Task: estimate the VASP (PBEsol with hybrid band edges) result for MoS2 with 15% WS2, doped with 10^17.85 cm⁻³ P, grown at 650 °C with anion share 0.67 (remark: an upper limit).
Answer: log10 of the compensating charge concentration in cm⁻³ 12

Q: What does HSE (33% exact exchange) defect energies with mass action give for CuGaSe₂–CuGaS₂ alloy (27% CuGaS₂) doped with Zn to 10^16.1 cm⁻³, grown at 950 °C, anion share 1, copper share 1 and a hydrogen partial pressure of 10^−1 bar, with a post-growth anneal at 225 °C (remark: hydrogen from H2 or its compound with the anion, whichever gives it the lower chemical potential)?
A: The log10 of the compensating charge concentration in cm⁻³ is 17.64 and the dopant supersaturation is -1.18 eV.

Q: What does VASP (PBEsol with hybrid band edges) give for CuInS₂ grown at 925 °C (anion share 1, Cu share 1) with Be at a doping level of 10^19.3 cm⁻³?
A: The log10 of the compensating charge concentration in cm⁻³ is 19.66 and the dopant supersaturation is -0.212 eV.

Q: What does our DFT code (r2SCAN) give for Al-doped 4H-SiC (N_Al = 10^18.4 cm⁻³, T_growth = 1600 °C, anion share = 0.8) (remark: an upper limit)?
A: The log10 of the compensating charge concentration in cm⁻³ is 12.

Q: What does our DFT code (r2SCAN) give for gallium-doped germanium grown at 800 °C with a dopant concentration of 10^20.28 cm⁻³ (remark: an upper limit)?
A: The log10 of the compensating charge concentration in cm⁻³ is 12.

Task: estimate the VASP (PBEsol with hybrid band edges) result for Ge, doped with 10^19.75 cm⁻³ Al, grown at 675 °C with 10^−1.5 bar of hydrogen, annealed at 675 °C (remark: an upper limit).
Answer: log10 of the compensating charge concentration in cm⁻³ 12

Task: estimate the VASP (PBEsol) result for AlSb, doped with 10^19.3 cm⁻³ Zn, grown at 400 °C with anion share 0.45 and 10^−3 bar of hydrogen, annealed at 350 °C (remark: an upper limit).
Answer: log10 of the compensating charge concentration in cm⁻³ 12

Task: estimate the VASP (PBEsol) result for SnS–SnSe mixed crystal with 30% SnSe and Na impurities at a density of 10^18.4 cm⁻³ (growth conditions: 350 °C, anion share 1) (remark: an upper limit).
Answer: log10 of the compensating charge concentration in cm⁻³ 12

Q: What does our DFT code (r2SCAN) give for ZnTe with P impurities at 10^17.9 cm⁻³, grown at 700 °C under conditions corresponding to 0.3 on a scale from anion-poor (0) to anion-rich (1) (remark: an upper limit)?
A: The log10 of the compensating charge concentration in cm⁻³ is 12.

Task: estimate the HSE06 defect energies in mass-action equilibrium result for CuAlO2, doped with 10^20.1 cm⁻³ Mg, grown at 650 °C with anion share 1 and copper share 0.5 and 10^−2 bar of hydrogen, annealed at 500 °C (remark: hydrogen from H2 or its compound with the anion, whichever gives it the lower chemical potential; an upper limit).
Answer: log10 of the compensating charge concentration in cm⁻³ 12

Q: What does VASP (PBEsol) give for SnS, doped with 10^17.6 cm⁻³ Na, grown at 295 °C with anion share 1 (remark: an upper limit)?
A: The log10 of the compensating charge concentration in cm⁻³ is 12.

Q: What does VASP (PBEsol with hybrid band edges) give for a crystal of ZnSe grown under hydrogen at 10^0 bar, anion share 0.45 and a temperature of 700 °C, with nitrogen doping of 10^19.55 per cm³?
A: The log10 of the compensating charge concentration in cm⁻³ is 17.62.

Q: What does HSE (33% exact exchange) defect energies in mass action give for GaSb with Cd impurities at 10^18.93 cm⁻³, grown at 520 °C under conditions corresponding to 0.5 on a scale from anion-poor (0) to anion-rich (1) (remark: an upper limit)?
A: The log10 of the compensating charge concentration in cm⁻³ is 12.

Task: estimate the VASP (PBEsol with hybrid band edges) result for CuGaO₂ grown at 900 °C (anion share 1, Cu share 1) with Zn at a doping level of 10^18.5 cm⁻³.
Answer: log10 of the compensating charge concentration in cm⁻³ 19.77

Q: What does our DFT code (r2SCAN) give for ZnTe with P impurities at 10^17.9 cm⁻³, grown at 650 °C under conditions corresponding to 0.3 on a scale from anion-poor (0) to anion-rich (1) (remark: an upper limit)?
A: The log10 of the compensating charge concentration in cm⁻³ is 12.

Task: estimate the DFT code (r2SCAN) result for WSe₂ with Nb impurities at 10^20.55 cm⁻³, grown at 1100 °C under conditions corresponding to 0.85 on a scale from anion-poor (0) to anion-rich (1) (remark: an upper limit).
Answer: log10 of the compensating charge concentration in cm⁻³ 12